DFT results

compound & space group & case & method & remark & result \\
\hline
Al & #225 & tensile axis [100], superimposed isotropic tension held at 2 GPa, remaining stresses relaxed, with the hydrostatically expanded crystal as the stress and strain reference & r²SCAN & - & ε_trans along [010] at ε_axial = +15% -3.0 %; ε_trans along [010] at ε_axial = +17.5% -3.3 % \\
GaAs & F-43m & in tension along [110], other stresses relaxed & r²SCAN & - & lateral strain normal to both the tensile axis and [001] at 1% elongation 0.0 %; lateral strain normal to both the tensile axis and [001] at 2.5% elongation 0.0 %; lateral strain normal to both the tensile axis and [001] at 5% elongation 0.0 %; lateral strain normal to both the tensile axis and [001] at 7.5% elongation -0.1 %; lateral strain normal to both the tensile axis and [001] at 10% elongation 0.0 %; lateral strain normal to both the tensile axis and [001] at 12.5% elongation 0.1 % \\
InP & #216 & compressed along the [100] axis, cell otherwise free to relax & r²SCAN & - & lateral strain in the [010] direction at 12% axial compression 4.7 %; lateral strain in the [010] direction at 14% axial compression 5.6 %; lateral strain in the [010] direction at 16% axial compression 6.5 %; lateral strain in the [010] direction at 18% axial compression 7.3 %; lateral strain in the [010] direction at 20% axial compression 8.2 %; lateral strain in the [010] direction at 22% axial compression 9.1 % \\
MoSi2 & #139 & C11b-type, [101] tensile loading, transverse and shear stresses relaxed & r²SCAN & - & ε_trans along [010] at ε_axial = +1% -0.2 %; ε_trans along [010] at ε_axial = +2.5% -0.5 %; ε_trans along [010] at ε_axial = +5% -0.9 %; ε_trans along [010] at ε_axial = +7.5% -1.2 %; ε_trans along [010] at ε_axial = +10% -1.6 % \\
NiSi & #62 & MnP-type, b < a < c, uniaxial tension along [011], all other stress components relaxed & r²SCAN & the structure may change to another form before the highest stress & lateral strain normal to both the tensile axis and [100] at 15% elongation -3.5 %; lateral strain normal to both the tensile axis and [100] at 17.5% elongation -3.6 %; lateral strain normal to both the tensile axis and [100] at 18.8% elongation -3.8 %; lateral strain normal to both the tensile axis and [100] at 19.4% elongation -3.9 % \\
Si & Fd-3m & ordered alloy with Bi on 1 of 16 Si sites, neutral Si15Bi cell of symmetry F-43m, in tension along [111], other stresses relaxed & r²SCAN & - & ε_trans along [1-10] at ε_axial = +15% -2.0 %; ε_trans along [1-10] at ε_axial = +16% -2.0 %; ε_trans along [1-10] at ε_axial = +17.5% -2.0 %; ε_trans along [1-10] at ε_axial = +20% -2.0 % \\
Pt & #225 & tensile loading in the [110] direction, uniaxial stress state & r²SCAN & a lower, probably false magnetic state was set aside & ε_trans along [001] at ε_axial = +1% -0.5 %; ε_trans along [001] at ε_axial = +1.75% -1.0 %; ε_trans along [001] at ε_axial = +2.1% -1.2 %; ε_trans along [001] at ε_axial = +2.5% -1.4 %; ε_trans along [001] at ε_axial = +3% -1.8 %; ε_trans along [001] at ε_axial = +3.8% -2.3 % \\
Rh & #225 & compressed along the [111] axis, cell otherwise free to relax & r²SCAN & run without spin, though a magnetic state lies lower at the highest stress; past the first instability in r2SCAN & lateral strain in the [1-10] direction at 12% axial compression 4.6 %; lateral strain in the [1-10] direction at 14% axial compression 6.1 %; lateral strain in the [1-10] direction at 15% axial compression 7.2 %; lateral strain in the [1-10] direction at 15.5% axial compression 7.7 %; lateral strain in the [1-10] direction at 16% axial compression 8.3 %; lateral strain in the [1-10] direction at 16.5% axial compression 8.9 % \\